DFT results

## C1 Hf3 Sn1 (Pm-3m)
optB88-vdW results
volume: 18.4 Å³/atom

## Al1 B2 N3 (Cmc21)
DFT (PBEsol) results
lowest optical phonon at the zone centre (negative if imaginary): 208.9 cm⁻¹
mean lattice thermal conductivity at 300 K: 123.0 W/(m K)
mean lattice thermal conductivity at 300 K with a single isotope of each element: 128.9 W/(m K)